| Crystal | Space group | System | Method | Remark | Result |
|---|---|---|---|---|---|
| S8Ta2TiV | P2/m | - | r2SCAN+D3(BJ) | - | average distance from the Ti site to its 6 nearest neighbors 2.429 Å |
| CuMgSe4Zn2 | I-42m | uniaxial [100] strain of -2% | r2SCAN | doubtful: the average over energy may be far from the value at the Fermi level itself, and can even change the other way | density of states within about 0.2 eV of the Fermi energy 0.630 states/eV per atom |
| GeS2 | P2_1/c | lattice fixed to that of SiS2 | HSE06+D3 | - | nearest-neighbor distance averaged over all atoms 2.207 Å; average distance from the Ge site to its 4 nearest neighbors 2.212 Å |
| ClLi6O5P | F-43m | - | PBEsol | - | formation energy -2.25 eV atom⁻¹ |
| S5SnTeV2 | P3m1 | (0001) biaxial strain, ε = +1.5% | rev-vdW-DF2 | - | calculated bandgap energy 0.00 eV |
| Bi4Zr5 | P6_3/mcm | - | rSCAN | - | density of states within about 0.4 eV of the Fermi energy 0.636 states/eV per atom |
| Sr4PBiS | I4mm | at 1 GPa | HSE06 | - | average volume per atom 34.3 Å^3/atom |
| Ga2HfMgO6 | R3 | - | r2SCAN | - | average volume per atom 10.5 Å^3/atom |